Computed values

According to the study of doping limits (r2SCAN+rVV10, against HSE06's band edges), GaAgTeS (Cc) has a CBM energy minus n-type Fermi-level pinning energy of 0.63 eV, a p-type doping limit relative to the valence band maximum of -0.06 eV and a higher of the two doping limits, each measured into the gap from its band edge of 0.63 eV.
At the r2SCAN+D4 level, SiSeS (P2₁/c) shows a computed bandgap energy of 3.15 eV.
According to r2SCAN (on a learned potential's structures, which DFT didn't relax again where its forces were small, with any size correction from that potential's own relaxations), CaSe₂O₆ (P2₁/c) (ion: Cu, by: interstitial, directions: 1) has a lowest energy barrier for long-range migration of interstitial Cu of 0.655 eV.
At the r2SCAN level, a (2 2 1) slab of Pd₂RuTa (P4/mmm) shows a γ_surf of 2.37 J m⁻².
At the r2SCAN+rVV10, averaged at 300 K level, tristrontium aluminate (I4/mmm) shows a direction-averaged hole mass of 1.14 mₑ.
At the r2SCAN+rVV10 level, CdCaO₂ (P4/mmm) shows a theoretical density of 5.80 g cm⁻³, an energy above the convex hull of competing phases of 2 meV/atom and a cohesion energy of 4.62 eV per atom.
According to r2SCAN+rVV10, GaNdSi₂O₇ (P2₁/c) has a rigidity modulus of 78 GPa and a Young's modulus of elasticity of 203 GPa.
According to r2SCAN, InAg₂La (Fm3̄m) has a B0 of 72 GPa.
At the r2SCAN level, Ga₄Np (Imma) shows a magnetization M of 0.00 Bohr magnetons per atom.
According to HSE06, GdNa₃I₃Cl₃ (R3) has a computed smallest direct gap of 4.34 eV.
According to r2SCAN, SnCoSc (Pnma) (non-spin-polarized) has an average volume per atom of 18.0 Å³ per atom.
At the r2SCAN+U, with Nd³⁺ and U = 5 eV level, RuNdSr₂O₆ (C2/m) (U: 5, valence: 3) shows a r2SCAN+U bandgap with 4f electrons treated as valence of 1.17 eV.
According to the study of doping limits (r2SCAN, against HSE06's band edges), InSc₃S₆ (C2/c) has a p-type doping limit relative to the valence band maximum of 0.85 eV and a CBM energy minus n-type Fermi-level pinning energy of 0.038 eV.
At the r2SCAN+rVV10 level, calcium metaniobate (Fm3̄m) shows a rigidity modulus of 109 GPa and a Young's modulus of elasticity of 278 GPa.
According to LDA, V₂Ti₂AlN₃ (P6₃/mmc) has a spin-fluctuation repulsion μs of 0.64.
At the r2SCAN+rVV10 level, a (101̄2) slab of Pb₃La₅ (P6₃/mcm) shows a WF of 3.23 eV.